Relaxed structures from a DFT study of O on As's site at the Ga core of the Lomer edge dislocation in GaAs (F-43m)

They can include metastable forms and reference structures, such as a clean host or a free molecule. Learned potentials proposed many of the starting structures, and made any amorphous part.

The defect in the dipole's cell (As279Ga280O, charge -1), relaxed in r2SCAN:
560
Lattice="19.9079 -20.1493 -2.0116 19.9108 20.1493 1.9971 0 0 16.0337" pbc="T T T"
As 14.604 -10.624 -0.051
Ga 19.946 -17.997 -0.012
As 22.045 -16.565 -0.012
As 18.083 -16.487 -0.011
Ga 24.437 -12.294 -0.008
Ga 20.445 -12.237 -0.01
Ga 16.519 -12.105 -0.032
Ga 12.632 -11.977 -0.018
As 26.51 -10.899 -0.01
As 22.46 -10.809 -0.008
As 10.615 -10.673 -0.014
As 18.526 -10.745 -0.013
Ga 8.609 -6.681 -0.008
Ga 12.621 -6.68 -0.01
Ga 16.511 -6.561 -0.003
Ga 20.381 -6.474 -0.009
Ga 24.395 -6.467 -0.01
Ga 28.488 -6.395 -0.011
Ga 32.564 -6.396 -0.012
As 6.718 -5.221 0.009
As 14.513 -5.221 0.007
As 18.364 -5.034 -0.007
As 22.328 -5.026 -0.01
As 26.371 -4.98 -0.009
As 34.68 -4.979 -0.016
As 30.526 -4.878 -0.012
Ga 9.398 -1.251 0.017
Ga 11.835 -1.252 0.017
Ga 5.544 -0.826 0
Ga 15.688 -0.826 -0.003
Ga 1.534 -0.738 -0.002
Ga 19.699 -0.739 -0.009
Ga 23.738 -0.697 -0.009
Ga 37.314 -0.696 -0.019
Ga 27.795 -0.629 -0.014
Ga 33.255 -0.628 -0.015
As 10.615 -5.401 0.083
As 26.537 9.525 1.949
As 19.548 -19.394 1.994
Ga 18.296 -15.067 1.986
Ga 22.259 -15.141 1.993
As 24.354 -13.753 1.997
As 20.338 -13.657 1.994
As 16.466 -13.495 1.975
Ga 18.539 -9.358 1.995
Ga 22.47 -9.363 1.996
Ga 26.508 -9.407 1.993
Ga 10.615 -9.336 1.991
Ga 14.63 -9.332 1.99
As 8.607 -8.019 1.993
As 12.623 -8.018 1.992
As 16.582 -7.933 1.997
As 20.479 -7.899 1.995
As 24.476 -7.93 1.994
As 28.508 -7.893 1.993
Ga 6.832 -3.858 2.015
Ga 14.4 -3.858 2.013
Ga 18.176 -3.622 1.999
Ga 22.144 -3.593 1.994
Ga 26.238 -3.519 1.995
Ga 34.812 -3.518 1.988
Ga 30.526 -3.374 1.991
As 8.785 -2.512 2.026
As 12.447 -2.513 2.026
As 5.11 -2.213 2.005
As 16.122 -2.212 2.002
As 20.058 -2.141 1.997
As 24.068 -2.117 1.996
As 36.983 -2.116 1.986
As 28.223 -2.013 1.991
As 32.826 -2.012 1.99
Ga 8.194 1.9 2.01
Ga 13.04 1.9 2.008
Ga 4.055 2.098 2.005
Ga 17.178 2.098 1.998
Ga 21.196 2.151 1.996
Ga 25.108 2.216 1.99
Ga 35.944 2.216 1.987
Ga 28.789 2.67 1.991
Ga 32.261 2.669 1.984
As 10.617 3.096 2.006
As 6.248 3.455 2.003
As 14.985 3.454 2
As 19.097 3.583 1.999
As 23.058 3.662 1.991
As 26.768 3.931 1.989
As 34.283 3.93 1.984
As 30.525 4.269 1.987
Ga 8.603 7.71 2.005
Ga 12.632 7.71 2.005
Ga 16.706 7.854 2.003
Ga 20.697 7.913 1.993
Ga 24.621 8.044 1.971
Ga 28.509 8.172 1.981
As 10.617 9.231 2.003
As 14.632 9.25 2.003
As 18.681 9.34 1.996
As 22.615 9.405 1.991
Ga 24.631 13.588 1.998
Ga 16.748 13.683 1.998
Ga 20.761 13.675 1.996
As 18.814 15.124 1.997
As 22.777 15.115 1.995
Ga 10.616 -4.011 2.077
Ga 19.942 -17.989 3.997
As 22.044 -16.562 3.998
As 18.08 -16.475 3.997
Ga 24.439 -12.294 3.998
Ga 20.453 -12.239 3.999
Ga 16.548 -12.141 3.994
Ga 12.633 -11.983 3.994
As 26.513 -10.898 3.998
As 18.536 -10.752 3.998
As 22.466 -10.81 4
As 10.615 -10.678 3.993
As 14.639 -10.678 3.994
Ga 8.626 -6.673 3.997
Ga 12.604 -6.672 3.995
Ga 16.511 -6.563 4.001
Ga 20.384 -6.474 3.999
Ga 24.398 -6.467 3.998
Ga 28.488 -6.395 3.998
Ga 32.563 -6.396 3.996
As 6.72 -5.227 4.009
As 14.511 -5.227 4.007
As 18.366 -5.037 4.001
As 22.331 -5.026 3.998
As 26.372 -4.98 4
As 34.678 -4.979 3.992
As 30.526 -4.878 3.996
Ga 9.399 -1.235 4.037
Ga 11.834 -1.235 4.037
Ga 5.545 -0.821 4.011
Ga 15.687 -0.821 4.008
Ga 1.531 -0.734 4.009
Ga 19.702 -0.734 4.001
Ga 23.74 -0.695 4
Ga 37.312 -0.694 3.99
Ga 27.796 -0.627 3.995
Ga 33.254 -0.626 3.994
As 7.746 0.523 4.018
As 13.486 0.523 4.017
As 3.675 0.699 4.011
As 17.557 0.699 4.004
As 21.594 0.754 4.002
As 25.612 0.842 3.995
As 35.44 0.842 3.993
As 29.279 1.336 3.996
As 31.77 1.335 3.99
Ga 10.617 4.622 4.014
Ga 6.415 4.892 4.016
Ga 14.819 4.891 4.013
Ga 18.883 5.007 4.003
Ga 22.845 5.082 3.988
Ga 26.677 5.305 3.991
Ga 34.374 5.304 3.986
Ga 30.526 5.574 3.986
As 8.586 6.201 4.01
As 12.648 6.201 4.009
As 16.788 6.395 4.008
As 20.803 6.493 3.997
As 24.674 6.655 3.978
As 28.515 6.839 3.985
As 32.536 6.84 3.984
Ga 10.618 10.74 4.006
Ga 14.635 10.741 4.006
Ga 18.672 10.786 4.001
Ga 22.602 10.792 3.999
Ga 26.511 10.817 3.99
As 16.666 12.22 4.002
As 24.559 12.217 3.998
As 12.634 12.255 4.005
As 20.662 12.25 4
Ga 22.966 16.527 4.001
Ga 18.999 16.557 4.001
As 21.085 18.009 4.001
As 10.615 -5.371 4.056
As 19.55 -19.395 6.001
Ga 18.299 -15.071 6.007
Ga 22.258 -15.139 6.003
As 20.338 -13.656 6.006
As 24.348 -13.745 6.004
As 16.47 -13.502 6.009
Ga 18.54 -9.359 6.002
Ga 22.471 -9.363 6.004
Ga 26.508 -9.407 6.002
Ga 10.615 -9.338 5.996
Ga 14.633 -9.335 6.001
As 8.604 -8.026 5.99
As 12.626 -8.026 5.988
As 16.583 -7.934 6.003
As 20.48 -7.9 6.003
As 24.476 -7.929 6.003
As 28.508 -7.893 6.002
Ga 6.834 -3.867 6.014
Ga 14.398 -3.867 6.012
Ga 18.174 -3.621 6.004
Ga 22.144 -3.593 6.002
Ga 26.238 -3.518 6.004
Ga 34.812 -3.518 5.997
Ga 30.526 -3.374 6
As 8.785 -2.522 6.037
As 12.446 -2.524 6.037
As 5.114 -2.216 6.011
As 16.117 -2.216 6.008
As 20.058 -2.141 6.004
As 24.068 -2.117 6.005
As 36.983 -2.115 5.995
As 28.223 -2.012 5.999
As 32.826 -2.012 5.999
Ga 8.198 1.88 6.038
Ga 13.035 1.879 6.036
Ga 4.055 2.101 6.016
Ga 17.179 2.101 6.009
Ga 21.2 2.159 6.005
Ga 25.107 2.219 5.999
Ga 35.945 2.219 5.996
Ga 28.79 2.676 5.998
Ga 32.26 2.675 5.991
As 10.617 3.09 6.022
As 6.255 3.446 6.027
As 14.978 3.445 6.024
As 19.097 3.586 6.009
As 23.061 3.674 5.999
As 26.766 3.935 5.997
As 34.284 3.934 5.991
As 30.525 4.277 5.993
Ga 8.604 7.711 6.012
Ga 12.631 7.711 6.012
Ga 16.703 7.855 6.009
Ga 20.688 7.91 6.003
Ga 24.593 8.009 5.997
Ga 28.508 8.166 5.993
As 10.617 9.232 6.011
As 14.63 9.25 6.011
As 18.675 9.34 6.004
As 22.605 9.398 6.002
As 26.502 9.471 5.994
Ga 24.631 13.586 6.002
Ga 16.745 13.683 6.006
Ga 20.758 13.675 6.004
As 18.811 15.124 6.005
As 22.776 15.113 6.003
Ga 10.616 -4.025 6.062
Ga 19.946 -17.995 8.006
As 22.044 -16.563 8.007
As 18.083 -16.485 8.009
Ga 24.435 -12.29 8.009
Ga 20.447 -12.237 8.01
Ga 16.532 -12.121 8.016
Ga 12.634 -11.985 8.005
As 26.51 -10.896 8.007
As 22.46 -10.806 8.01
As 10.615 -10.686 7.994
As 18.528 -10.747 8.01
As 14.618 -10.65 8.025
Ga 8.634 -6.685 7.986
Ga 12.597 -6.685 7.984
Ga 16.505 -6.561 8.004
Ga 20.38 -6.473 8.007
Ga 24.395 -6.466 8.007
Ga 28.488 -6.395 8.006
Ga 32.564 -6.395 8.005
As 6.727 -5.231 8.014
As 14.504 -5.231 8.012
As 18.362 -5.036 8.007
As 22.328 -5.026 8.007
As 26.371 -4.98 8.008
As 34.68 -4.979 8.001
As 30.526 -4.878 8.005
Ga 5.552 -0.821 8.012
Ga 15.68 -0.821 8.009
Ga 1.535 -0.735 8.015
Ga 19.698 -0.735 8.008
Ga 23.738 -0.695 8.009
Ga 37.315 -0.694 7.999
Ga 27.795 -0.626 8.003
Ga 33.255 -0.625 8.002
As 7.774 0.475 8.049
As 13.458 0.475 8.047
As 3.679 0.697 8.018
As 17.553 0.697 8.011
As 21.591 0.754 8.009
As 25.61 0.842 8.003
As 35.442 0.843 8.001
As 29.279 1.337 8.002
As 31.77 1.336 7.995
Ga 10.617 4.628 8.02
Ga 6.408 4.907 8.02
Ga 14.826 4.906 8.017
Ga 18.884 5.009 8.013
Ga 22.842 5.078 8.009
Ga 26.676 5.303 8.003
Ga 34.375 5.302 7.997
Ga 30.526 5.571 8
As 8.585 6.205 8.018
As 12.649 6.205 8.017
As 16.793 6.404 8.015
As 20.803 6.493 8.009
As 24.67 6.647 8.012
As 28.515 6.835 7.998
As 32.537 6.835 7.997
Ga 10.618 10.741 8.014
Ga 14.635 10.742 8.014
Ga 18.671 10.786 8.009
Ga 22.602 10.791 8.006
Ga 26.508 10.814 8.001
As 16.666 12.22 8.011
As 20.662 12.25 8.008
As 24.558 12.216 8.004
As 12.634 12.255 8.013
Ga 22.969 16.528 8.006
Ga 18.999 16.557 8.01
As 21.085 18.008 8.009
As 10.615 -5.38 8.064
Ga 9.405 -1.324 8.086
Ga 11.828 -1.324 8.086
As 19.55 -19.397 10.01
Ga 18.301 -15.074 10.013
Ga 22.258 -15.14 10.011
As 20.337 -13.657 10.013
As 24.348 -13.745 10.012
As 16.47 -13.507 10.013
Ga 18.528 -9.354 10.014
Ga 22.462 -9.359 10.014
Ga 26.505 -9.405 10.011
Ga 10.615 -9.349 9.991
Ga 14.6 -9.294 10.035
As 8.653 -7.973 10.022
As 12.577 -7.973 10.021
As 16.568 -7.925 10.012
As 20.467 -7.896 10.013
As 24.47 -7.928 10.012
As 28.506 -7.893 10.01
Ga 6.814 -3.866 10.018
Ga 14.418 -3.866 10.016
Ga 18.166 -3.622 10.01
Ga 22.137 -3.593 10.011
Ga 26.235 -3.519 10.012
Ga 34.816 -3.518 10.005
Ga 30.526 -3.373 10.009
As 5.114 -2.206 10.015
As 16.117 -2.206 10.012
As 20.051 -2.143 10.013
As 24.063 -2.118 10.013
As 36.988 -2.117 10.003
As 28.221 -2.013 10.007
As 32.829 -2.013 10.006
Ga 8.188 1.906 10.022
Ga 13.045 1.906 10.02
Ga 4.055 2.101 10.021
Ga 17.178 2.101 10.014
Ga 21.196 2.153 10.014
Ga 25.108 2.217 10.008
Ga 35.944 2.217 10.005
Ga 28.789 2.671 10.007
Ga 32.261 2.671 10
As 10.617 3.099 10.024
As 6.246 3.461 10.023
As 14.987 3.46 10.02
As 19.097 3.585 10.017
As 23.058 3.664 10.011
As 26.767 3.932 10.007
As 34.283 3.931 10.002
As 30.525 4.271 10.003
Ga 8.603 7.714 10.02
Ga 12.632 7.714 10.02
Ga 16.707 7.859 10.019
Ga 20.694 7.913 10.014
Ga 24.609 8.029 10.02
Ga 28.507 8.164 10.003
As 10.617 9.234 10.02
As 14.632 9.252 10.02
As 18.681 9.343 10.015
As 22.613 9.403 10.014
As 26.523 9.499 10.025
Ga 24.638 13.589 10.005
Ga 16.748 13.683 10.015
Ga 20.762 13.676 10.011
As 18.815 15.124 10.014
As 22.78 15.113 10.009
As 8.834 -2.644 10.104
As 12.398 -2.644 10.104
Ga 10.616 -4.245 10.211
O 10.615 -5.558 11.724
Ga 8.914 -6.508 11.942
Ga 12.318 -6.508 11.941
Ga 19.945 -17.996 12.014
As 22.044 -16.563 12.015
As 18.083 -16.485 12.016
Ga 24.436 -12.29 12.016
Ga 20.448 -12.238 12.017
Ga 16.538 -12.129 12.016
Ga 12.624 -11.984 12.013
As 26.51 -10.897 12.015
As 22.46 -10.807 12.017
As 10.615 -10.669 12.012
As 14.62 -10.664 12.015
As 18.529 -10.749 12.016
Ga 16.42 -6.567 12.016
Ga 20.338 -6.47 12.015
Ga 24.379 -6.466 12.015
Ga 28.483 -6.396 12.015
Ga 32.568 -6.396 12.014
As 6.846 -5.227 12.016
As 14.385 -5.228 12.014
As 18.295 -5.039 12.014
As 22.3 -5.028 12.014
As 26.361 -4.981 12.016
As 34.69 -4.98 12.009
As 30.525 -4.879 12.013
Ga 9.401 -1.23 12.019
Ga 11.831 -1.231 12.019
Ga 5.545 -0.82 12.021
Ga 15.687 -0.82 12.018
Ga 1.534 -0.736 12.024
Ga 19.699 -0.736 12.016
Ga 23.738 -0.696 12.017
Ga 37.315 -0.695 12.007
Ga 27.794 -0.628 12.011
Ga 33.255 -0.627 12.01
As 7.746 0.522 12.025
As 13.486 0.522 12.023
As 3.676 0.699 12.026
As 17.556 0.699 12.019
As 21.591 0.751 12.018
As 25.611 0.84 12.012
As 35.442 0.841 12.009
As 29.279 1.334 12.011
As 31.77 1.333 12.005
Ga 10.617 4.631 12.025
Ga 6.408 4.907 12.027
Ga 14.825 4.906 12.024
Ga 18.884 5.008 12.021
Ga 22.84 5.075 12.015
Ga 26.678 5.301 12.013
Ga 34.373 5.3 12.007
Ga 30.526 5.567 12.008
As 8.584 6.207 12.025
As 12.649 6.207 12.024
As 16.794 6.403 12.023
As 20.804 6.492 12.017
As 24.67 6.642 12.017
As 28.518 6.833 12.008
As 32.534 6.834 12.007
Ga 10.618 10.742 12.023
Ga 14.638 10.743 12.024
Ga 18.68 10.79 12.019
Ga 22.614 10.796 12.018
Ga 26.542 10.855 12.036
As 16.672 12.222 12.019
As 24.574 12.225 12.013
As 12.636 12.256 12.022
As 20.674 12.254 12.018
Ga 22.977 16.527 12.012
Ga 19.006 16.557 12.018
As 21.092 18.006 12.017
As 8.691 -7.907 13.949
As 12.539 -7.907 13.948
As 19.551 -19.399 14.017
Ga 18.301 -15.075 14.02
Ga 22.258 -15.141 14.019
As 20.337 -13.658 14.021
As 24.348 -13.746 14.02
As 16.469 -13.508 14.016
Ga 18.523 -9.354 14.016
Ga 22.461 -9.361 14.02
Ga 26.504 -9.407 14.019
Ga 10.615 -9.334 14.024
Ga 14.569 -9.254 13.97
As 16.563 -7.921 14.02
As 20.464 -7.896 14.019
As 24.469 -7.929 14.02
As 28.506 -7.894 14.019
Ga 6.811 -3.886 14.029
Ga 14.421 -3.886 14.027
Ga 18.169 -3.625 14.02
Ga 22.138 -3.594 14.018
Ga 26.235 -3.519 14.02
Ga 34.815 -3.519 14.013
Ga 30.526 -3.375 14.016
As 8.752 -2.519 14.003
As 12.479 -2.522 14.003
As 5.114 -2.214 14.024
As 16.117 -2.215 14.021
As 20.052 -2.144 14.018
As 24.064 -2.119 14.02
As 36.987 -2.117 14.01
As 28.221 -2.014 14.015
As 32.828 -2.014 14.014
Ga 8.192 1.906 14.03
Ga 13.041 1.906 14.028
Ga 4.055 2.102 14.03
Ga 17.179 2.102 14.024
Ga 21.196 2.152 14.022
Ga 25.107 2.215 14.016
Ga 35.945 2.215 14.013
Ga 28.79 2.669 14.016
Ga 32.26 2.668 14.009
As 10.617 3.1 14.03
As 6.247 3.46 14.03
As 14.986 3.459 14.027
As 19.098 3.585 14.025
As 23.058 3.663 14.018
As 26.768 3.929 14.015
As 34.282 3.928 14.01
As 30.525 4.269 14.012
Ga 8.603 7.713 14.029
Ga 12.632 7.713 14.029
Ga 16.707 7.858 14.027
Ga 20.693 7.911 14.02
Ga 24.603 8.021 14.02
Ga 28.517 8.165 14.012
As 10.617 9.233 14.028
As 14.632 9.252 14.028
As 18.681 9.342 14.022
As 22.612 9.401 14.02
As 26.521 9.485 14.016
Ga 24.723 13.583 14.016
Ga 16.764 13.684 14.023
Ga 20.803 13.68 14.02
As 18.842 15.122 14.021
As 22.847 15.11 14.016
Ga 10.615 -3.894 14.301
As 7.75 0.515 16.03
As 13.482 0.514 16.028
As 3.677 0.696 16.032
As 17.555 0.696 16.025
As 21.591 0.749 16.025
As 25.611 0.839 16.02
As 35.442 0.839 16.017
As 29.28 1.333 16.02
As 31.77 1.332 16.014
Ga 10.617 4.629 16.036
Ga 6.409 4.906 16.035
Ga 14.825 4.905 16.032
Ga 18.884 5.008 16.029
Ga 22.84 5.074 16.022
Ga 26.679 5.301 16.018
Ga 34.372 5.3 16.013
Ga 30.526 5.566 16.016
As 8.585 6.205 16.034
As 12.649 6.205 16.033
As 16.793 6.402 16.031
As 20.804 6.492 16.024
As 24.671 6.641 16.02
As 28.518 6.833 16.015
As 32.533 6.834 16.014
Ga 10.618 10.741 16.032
Ga 14.639 10.742 16.032
Ga 18.681 10.789 16.025
Ga 22.619 10.796 16.02
Ga 26.572 10.895 15.97
As 16.673 12.221 16.027
As 24.579 12.229 16.02
As 12.637 12.255 16.031
As 20.677 12.254 16.023
Ga 22.974 16.525 16.022
Ga 19.005 16.556 16.025
As 21.091 18.005 16.023
